Formula & Space group & Case & Method & Remark & Result \\
\hline
Li2Be2PBi & P4mm, #99 & - & r2SCAN & - & calculated smallest direct gap 0.973 eV \\
AlGeO3 & P-31m, #162 & - & vdW-DF-cx & - & calculated smallest direct gap 3.394 eV \\
YScO3 & P21/m & on the lattice of LaScO3 & evGW0@r2SCAN & - & calculated smallest direct gap 5.108 eV \\
Hf4TiS6Se4 & P3m1, #156 & +0.5% uniaxial strain along [1-100] & CAM-B3LYP & - & calculated smallest direct gap 3.432 eV \\
GePb2Si2C4Sn & P1, #1 & -1% uniaxial strain along [001] & HSE06 & - & calculated smallest direct gap 1.373 eV; energy relative to the unstrained cell 1.144 meV/atom; uniaxial stress, positive in tension -2.300 GPa \\
SrPbC4N4S4 & C2 & - & DD-r2SCANH & - & calculated smallest direct gap 4.960 eV \\
Cd3STe2 & C2 & - & OFR2 & doubtful: the gap is so narrow that the bands may be crossed or inverted & calculated smallest direct gap 0.288 eV \\
NaAgF6 & R-3 & +1% uniaxial strain along [1-100] & M05-2X & - & calculated smallest direct gap 7.283 eV \\